Q: What does DD-PBE0 on HSE06 geometries give for Si substituting for Al (Si<sub>Al</sub>) in w-AlN (charge 0, spin 1/2, about Cs symmetry, nucleus: N with 4 Al at 1.87 to 1.88 Å, 3.52 Å from the atom with the most spin) (remark: this charge is never the stable one)?
A: The isotropic hyperfine parameter A<sub>iso</sub> of ¹⁴N is 24.9 MHz, the axial part b of the ¹⁴N hyperfine interaction (A∥ = a<sub>iso</sub> + 2b) is 1.24 MHz, the quadrupolar coupling constant C<sub>Q</sub> for nitrogen-14 is -0.16 MHz and the N↑ − N↓ in the atom's Voronoi cell is 0.040 electrons.

Q: What does r²SCAN on HSE06 geometries give for the vacancy–Mg complex (V<sub>N</sub>–Mg<sub>Si</sub>) in β-Si<sub>3</sub>N<sub>4</sub> (charge 0, spin 1/2, on the N site with 3 Si at a mean 1.73 Å, about Cs symmetry, nucleus: N with 3 Si at 1.69 to 1.76 Å, 1.69 Å from the atom with the most spin, mean of 2 alike) (remark: this charge is never the stable one; in a test radical the isotropic part was over 25% off the all-electron value)?
A: The isotropic hyperfine parameter A<sub>iso</sub> of ¹⁴N is 6.16 MHz and the axial part b of the ¹⁴N hyperfine interaction (A∥ = a<sub>iso</sub> + 2b) is 1.60 MHz.

Q: What does DD-PBE0 on HSE06 geometries give for As on Ga's site in wurtzite GaN (P63mc) (charge +1, spin 1/2, about C3v symmetry, nucleus: N with 3 Ga at 1.93 Å and 1 As at 2.16 Å, with the most spin) (remark: this charge is never the stable one)?
A: The isotropic hyperfine parameter A<sub>iso</sub> of ¹⁴N is 98.2 MHz, the axial part b of the ¹⁴N hyperfine interaction (A∥ = a<sub>iso</sub> + 2b) is 16.8 MHz, the quadrupolar coupling constant C<sub>Q</sub> for nitrogen-14 is 1.05 MHz and the N↑ − N↓ in the atom's Voronoi cell is 0.338 electrons.

Task: estimate the DD-PBE0 on HSE06 geometries result for the H–P complex (H<sub>i</sub>–P<sub>Si</sub>) in Si<sub>2</sub>N<sub>2</sub>O (No. 36) (charge -1, spin 1/2, about C1 symmetry, nucleus: N with 2 Si at 1.64 to 1.65 Å, 2.76 Å from the atom with the most spin) (remark: this charge is never the stable one).
Answer: isotropic hyperfine parameter A<sub>iso</sub> of ¹⁴N 19.0 MHz, axial part b of the ¹⁴N hyperfine interaction (A∥ = a<sub>iso</sub> + 2b) 2.88 MHz, quadrupolar coupling constant C<sub>Q</sub> for nitrogen-14 1.13 MHz and N↑ − N↓ in the atom's Voronoi cell 0.064 electrons

Q: What does PBEsol on HSE06 geometries give for a nitrogen–boron divacancy (V<sub>N</sub>–V<sub>B</sub>) in h-BN (No. 194) (at the measured lattice, charge -1, spin 1/2, about C2v symmetry, nucleus: N with 3 B at 1.43 to 1.47 Å, 2.49 Å from the atom with the most spin, mean of 2 alike)?
A: The isotropic hyperfine parameter A<sub>iso</sub> of ¹⁴N is 7.29 MHz, the axial part b of the ¹⁴N hyperfine interaction (A∥ = a<sub>iso</sub> + 2b) is 1.23 MHz, the quadrupolar coupling constant C<sub>Q</sub> for nitrogen-14 is -0.14 MHz and the N↑ − N↓ in the atom's Voronoi cell is 0.019 electrons.